Calculated properties

Formula & Symmetry & System & Method & Remark & E$_{surf}$ [J m-2] \\
\hline
Ti$_{2}$Te$_{3}$ (titanium telluride) & C2/m & (010) surface plane, thickness t = 7.5 Å & TM & doubtful: it includes the strain energy of another functional's geometry & 0.91 \\
Y$_{4}$InSnC$_{2}$ (yttrium indium tin carbide) & P$\bar{6}$m2 & (11$\bar{2}$0) surface plane, thickness t = 5.4 Å & vdW-DF2 & doubtful: it includes the strain energy of another functional's geometry & 1.16 \\
RbScO2 & I-42d & (110) surface, 8.4 Å film & HISS & doubtful: it includes the strain energy of another functional's geometry & 1.05 \\
InBiTe$_{2}$ (indium bismuth telluride) & R$\bar{3}$m & (11$\bar{2}$0) surface plane, thickness t = 6.7 Å & vdW-DF-cx & doubtful: it includes the strain energy of another functional's geometry & 0.55 \\
Ti$_{2}$InS (titanium indium sulfide) & R3m & (11$\bar{2}$0) surface plane, thickness t = 8.4 Å & PET-OMAD-S (machine-learned potential) & - & 1.39 \\
Hf$_{6}$AgSb$_{2}$ (hafnium silver antimonide) & P$\bar{6}$2m & (10$\bar{1}$0) surface plane, thickness t = 6.7 Å & GGA-PBEsol & - & 1.83 \\
(110) intermetallic Sc$_{8}$AgGa$_{2}$ surface & C2/m & thickness t = 4.4 Å & GGA-PBEsol & - & 1.22 \\
HfTiMoNi & P4mm & (110) surface, 4.5 Å film & HSE06 hybrid DFT & doubtful: it includes the strain energy of another functional's geometry & 2.12 \\
(101) intermetallic Pd$_{3}$Al surface & I4/mcm & thickness t = 8.9 Å & GGA-PBEsol & - & 1.70 \\
Cs$_{2}$PdS$_{2}$ (cesium palladium sulfide) & Cmc2$_{1}$ & (010) surface plane, thickness t = 12.5 Å & HSE06 hybrid DFT & - & 0.40 \\
CrTaC$_{2}$ (chromium tantalum carbide) & P4/mmm & (110) surface plane, thickness t = 8.6 Å & GGA-PBEsol & - & 1.60 \\
(100) FrLiPo surface & P4/nmm & thickness t = 15.4 Å & optB86b-vdW & doubtful: it includes the strain energy of another functional's geometry & 0.34 \\
(101) intermetallic Ir$_{2}$PdGa$_{3}$ surface & P4/mmm & thickness t = 14.0 Å & GGA-PBEsol & - & 1.91 \\
Rb$_{2}$PdH$_{4}$ (rubidium palladium hydride) & I4/mmm & (100) surface plane, thickness t = 9.0 Å & GGA-PBEsol & - & 0.23 \\
Ga2SSe2 & Cm & (010) surface, 5.6 Å film & PET-OMat-S+D3(BJ) (machine-learned potential) & - & 0.56 \\
(11$\bar{2}$0) RbGaSbH surface & P3m1 & thickness t = 4.4 Å & N12 & doubtful: it includes the strain energy of another functional's geometry & 0.27 \\
(110) intermetallic Ba$_{2}$LaAu surface & P4mm & thickness t = 8.3 Å & GGA-PBEsol & - & 0.49 \\
K4PdAs2 & R-3m & (11-20) surface, 8.3 Å film & BLYP & doubtful: it includes the strain energy of another functional's geometry & 0.29 \\
CsAuF$_{6}$ (cesium gold fluoride) & R$\bar{3}$m & (11$\bar{2}$0) surface plane, thickness t = 8.1 Å & HSE12 & doubtful: it includes the strain energy of another functional's geometry & 0.07 \\
Mn$_{2}$AlSi (manganese aluminum silicide) & I4/mmm & (100) surface plane, thickness t = 7.5 Å & r2SCAN meta-GGA & - & 1.47 \\
BaAg2SiSe2Te2 & C2 & (100) surface, 7.3 Å film & HSE06 hybrid DFT & - & 0.17 \\
(100) NpAsS surface & P4/nmm & thickness t = 7.6 Å & PET-OMat-S (machine-learned potential) & - & 1.00 \\
(11$\bar{2}$0) intermetallic Rh$_{3}$NiAl$_{6}$ surface & P3m1 & thickness t = 6.2 Å & GGA-PBEsol & - & 1.76 \\
(110) intermetallic Pd$_{8}$Sn surface & I4/mmm & thickness t = 11.7 Å & DFT-LDA & doubtful: it includes the strain energy of another functional's geometry & 2.08 \\
In$_{2}$VO$_{5}$ (indium vanadium oxide) & Cmcm & (010) surface plane, thickness t = 10.7 Å & MACE-MPA-0 (machine-learned potential) & - & 0.80 \\
InCdBr$_{3}$ (indium cadmium bromide) & Pnma & (010) surface plane, thickness t = 8.1 Å & PET-OMat-S (machine-learned potential) & - & 0.06 \\
HgZn$_{2}$Te$_{3}$ (mercury zinc telluride) & Cc & (010) surface plane, thickness t = 6.6 Å & MACE-MPA-0 (machine-learned potential) & - & 0.14 \\
(010) NaSO$_{2}$Br surface & P2$_{1}$/m & thickness t = 5.5 Å & GGA-PBEsol & - & 0.08 \\
TaCo & Cmcm & (110) surface, 12.7 Å film & r2SCAN+SOC & doubtful: it includes the strain energy of another functional's geometry & 2.79 \\
MgCuAs (magnesium copper arsenide) & P3m1 & (11$\bar{2}$0) surface plane, thickness t = 6.2 Å & DFT-LDA & doubtful: it includes the strain energy of another functional's geometry & 0.84 \\
Co2P2O7 & C2/m & (110) surface, 10.0 Å film & LDA+U & doubtful: it includes the strain energy of another functional's geometry & 0.83 \\
(100) intermetallic MoNi$_{8}$ surface & I4/mmm & thickness t = 11.2 Å & HSE06 hybrid DFT & doubtful: it includes the strain energy of another functional's geometry & 2.45 \\